Calculations on the Al(CH3)2Br* fragmentation step giving Al(CH3)Br* + CH3* on an Mo(111) slab with rev-vdW-DF2 (remark: this method puts whole depositions too far uphill) yield a reaction energy (each species adsorbed separately) of 0.05 eV.
With HSE06 on r2SCAN geometries, we obtain for a Ga atom (bonded to 4 O; 4.00 Å from the defect) at an O vacancy (charge 0; the missing O was bonded to 3 In; nearest metals In at 1.8 Å, In at 1.9 Å, In at 2.3 Å, Ga at 3.2 Å and Zn at 3.6 Å) in low-density non-crystalline InGaZnO4 (mass density 4.75 g/cm³) (remark: such values missed their lab check; a learned potential made the glass) a quadrupole coupling C_Q of ⁷¹Ga of 11.7 MHz.
With DD-RSH-CAM, we obtain for a Cr interstitial defect in CuAu-ordered Ga0.5Al0.5As (alloy with ordered site occupancies) (remark: a lower state may be missing; a further charge may be stable; this method missed its lab check) a highest stable charge of 1 e and a lowest stable charge of 0.00 e.
With r2SCAN+rVV10, we obtain for the removal of one surface atom as WF5(g) on initially unpassivated tungsten (110) surface with fluorine adsorbed to an areal density of 21.2 atoms/nm² (0.85 nm² surface cell) (remark: not checked against measurements; a rebuilt layer, which a real surface needn't reach; an upper bound) a removal energy (at the easiest site found, with any ligands taken from the surface) of 1.85 eV.
Calculations on gaseous WF2 (name: tungsten difluoride) with PBE0-D3(BJ)//ωB97X-D3(BJ) (remark: the singlet is spin-contaminated, so the true gap is probably about twice this; a ground state's spin is unsure) yield an electronic energy of the singlet relative to the triplet of 0.24 eV.
Calculations on the reaction NH2NH* → NH2N* + H* on Ir(111) with harmonic transition-state theory on r2SCAN+rVV10//rev-vdW-DF2 (remark: the same calculation in rev-vdW-DF2 missed its lab check on barriers) yield a log10 of the forward rate constant in s⁻¹ (200 °C) of 1.1, a log10 of the forward rate constant in s⁻¹ (300 °C) of 3.3, a log10 of the forward rate constant in s⁻¹ (400 °C) of 4.8 and a log10 of the backward rate constant in s⁻¹ (300 °C, per site at unit coverages) of 3.0.
Calculations on a C atom (bonded to 2 F and C, and to Si of the surface; one of 2 alike) of intact adsorbed hexafluorobutadiene on clean Si-Co-Si trilayer-terminated CoSi2(111) (θ = 0.91 nm⁻²) with r2SCAN ΔSCF on r2SCAN+rVV10 geometries (remark: not checked against measurements; at best metastable, as a reacted form is lower) yield a core-level C 1s binding-energy shift (relative to C bonded to 2 F and C in gaseous C4F6, after adding the adsorbate-free surface's work function) of -2.81 eV, an initial-state part of the C 1s shift (relative to C bonded to 2 F and C in gaseous C4F6, after adding the adsorbate-free surface's work function) of -0.29 eV and a final-state (screening) part of the C 1s shift (relative to C bonded to 2 F and C in gaseous C4F6, after adding the adsorbate-free surface's work function) of -2.52 eV.
Calculations on the sublimation of 1/2 mol of solid Mn2(CO)10 to give 1 mol of gaseous MnC5O5 (molecular solid, space group: C2/c, formula units per primitive cell: 2) with r2SCAN-D4//rev-vdW-DF2 (remark: the same calculation in rev-vdW-DF2 missed its lab check on differences between like compounds) yield a static sublimation energy (no vibrations) of 126.8 kJ/mol and a sublimation enthalpy at 298 K of 120.3 kJ/mol.
Calculations on the gas-phase reaction Si(CH3)3(NHSi(CH3)3) + Si(NH2)(OSiH3)3 → Si(CH3)3(NHSi(OSiH3)3) + Si(CH3)3(NH2) (second reactant: a molecular model of an amino group on oxide; surface modeled: silicon oxynitride) with ωB97X-D3(BJ) yield an activation entropy at 298 K and 1 bar (from separated reactants, singlet path) of -249.7 J/(mol K) and a zero-point contribution to the activation enthalpy (from separated reactants, singlet path) of 10.1 kJ/mol.
With PBEsol ΔSCF on r2SCAN+rVV10 geometries, we obtain for a C atom (in C2H5; bonded to 2 H and C, and to Si of the surface) of reacted GaEt3 (split into C4H10Ga (on O) and C2H5 (on Si)) on dried amorphous SiO2 surface with strained, exposed Si and a free OH density of 1.4 nm⁻² (θ = 0.69 nm⁻²) (remark: not checked against measurements; one small patch, and a learned potential made the glass; the surface is metastable, as it has a lower form; other products may be lower) a core-level C 1s binding-energy shift (relative to C bonded to 2 H, C and Ga in gaseous GaEt3) of 0.79 eV.
With HSE06 hybrid DFT, we obtain for the O-P pair (O_C–P_Si) in 4H-SiC (P63mc, hexagonal) (minimum-energy configuration at every charge state) (remark: the pair may not be bound; not checked against measurements) a lowest principal value of the elastic dipole (positive if it expands the crystal) (charge +3, Fermi level at the valence band top) of -15.0 eV, a middle principal value of the elastic dipole (positive if it expands the crystal) (charge +3, Fermi level at the valence band top) of -0.8 eV and a highest principal value of the elastic dipole (positive if it expands the crystal) (charge +3, Fermi level at the valence band top) of 10.0 eV.
Calculations on F⁺ fragment ion production via e⁻ + ReO2F → ReO2 + F⁺ + 2e⁻ in the gas phase with B2GP-PLYP-D3(BJ)//ωB97X-D3(BJ) (remark: not checked against measurements) yield a thermochemical threshold energy at 0 K of 23.51 eV.
Calculations on tetragonal Sr2Pb3 (P4/mbm, tetragonal) (r²SCAN geometry) with HSE06 + Boltzmann transport with a constant mean free path (remark: the same calculation in r2SCAN missed its lab check) yield an ordinary weak-field Hall coefficient at 295 K (negative if electron-like) (field along a) of 1.21 ×10⁻¹⁰ m³/C, an ordinary weak-field Hall coefficient at 295 K (negative if electron-like) (field along c) of 10.3 ×10⁻¹⁰ m³/C and an ordinary weak-field Hall coefficient at 295 K (negative if electron-like) (averaged over directions) of 4.23 ×10⁻¹⁰ m³/C.
With transition-state theory on RPBE with PBEsol's prefactor, we obtain for a single Ru adatom at an A step (with a square microfacet), with Mg in every third site of its edge, of Ru(0001) (remark: the same calculation in r2SCAN+rVV10 missed its lab check on barriers; the adatom is metastable, as it's lower once it enters or rearranges the surface; the added element's arrangement is assumed) a rate per path of descending the step by a hop (25 °C) of 0.027 s⁻¹, a rate per path of descending the step by a hop (100 °C) of 19 s⁻¹, a rate per path of descending the step by a hop (250 °C) of 34000 s⁻¹ and a rate per path of descending the step by a hop (400 °C) of 2.2e+06 s⁻¹.
Calculations on Si(CH3)3(OC(CH3)(CHC(CH3)(O))) adsorbed on Ni(111) with rev-vdW-DF2 yield a shortest bond from adsorbate C to surface Ni of 1.96 Å, a shortest bond from adsorbate O to surface Ni of 2.01 Å, a longest C-C bond length within the adsorbate of 1.51 Å, a longest C-O bond length within the adsorbate of 1.41 Å, a O-Si bond length within the adsorbate of 1.73 Å and a longest Si-C bond length within the adsorbate of 1.87 Å.
Calculations on an O vacancy near the SiO2/4H-SiC(11-20) interface (3.9 Å deep in the a-SiO2 layer measured from interface 1, bonded to 2 Si) with HISS (remark: one site in one model; shallow levels aren't counted) yield a stable charge across the gap of 4H-SiC of 0.00 e.